Calculated properties

According to r²SCAN, C substituting for N in Y5N (space group R-3m) (1 in 4) has a DOS within ~0.4 eV of EF of 1.095 states/eV per atom.